Formula; Case; Method; Remark; Quadrupole coupling C_Q of ¹⁷O [MHz]
a-InGaZnO₄ (cooling rate 270 K/ps); O atom (bonded to 3 In at 2.11 to 2.15 Å), defect-free, melt-quenched sample 1; r2SCAN with semicore states; "such values missed their lab check; a learned potential made the glass; the sign means little, as η is near 1"; 4.60